Calculated properties

r2SCAN+SOC gives Na$_{3}$Sc$_{2}$SbSe$_{6}$ (space group C2/m) a valence-band spin-splitting energy of 0.00 meV, a spin-splitting parameter α of the valence band of 0.00 eV Å, a conduction band spin-splitting energy of 0.00 meV and a CB spin-splitting coefficient α of 0.00 eV Å.

DFT (r2SCAN) predicts that TiNb$_{2}$Rh$_{3}$ (space group Cmmm) has a Ti-site V$_{zz}$ of 1.02 ×10²¹ V/m², a titanium electric field gradient (EFG) asymmetry parameter of 0.16, a Ti quadrupolar coupling constant C$_{Q}$ (absolute value) of 6.12 MHz and a frequency of the uppermost Ti NQR line of 1.31 MHz.

DFT (r2SCAN) gives Mg$_{14}$VSn (space group Amm2) a mean atoms-in-molecules (AIM) basin volume for Mg of 15.7 Å^3, a mean atoms-in-molecules (AIM) basin volume for V of 51.3 Å^3 and a mean atoms-in-molecules (AIM) basin volume for Sn of 48.2 Å^3.

r2SCAN+U gives V5W3O20 (space group P1) a total spin magnetic moment with spin-orbit coupling of 3.00 μB per formula unit.

DFT (r2SCAN) predicts that AgHfO(PO$_{4}$) (space group C2/c) has a single-crystal elastic constant C44 of 7.6 GPa, a single-crystal elastic constant C55 of 86.1 GPa, a single-crystal elastic constant C66 of 39.4 GPa, a single-crystal elastic constant C15 of 29.8 GPa, a single-crystal elastic constant C25 of -0.1 GPa and a single-crystal elastic constant C35 of -27.0 GPa.

DFT (r2SCAN) gives Ba2ScMg3Sn4 (space group P-4m2) a N(E$_{F}$) with SOC of 0.29 per eV per atom.

DFT (r2SCAN) predicts that SrMnRuAs2 (space group I-4m2) has a ΔH$_{f}$ of -0.74 eV atom⁻¹.

r2SCAN+rVV10 predicts that PbSbS$_{2}$Cl (space group P2$_{1}$/m) has a density of states effective mass of holes of 3.2 m_e, a valence-band effective DOS at 300 K of 1.4e+20 cm⁻³ and a valence-band separation E$_{v1}$ − E$_{v2}$ of 0.09 eV.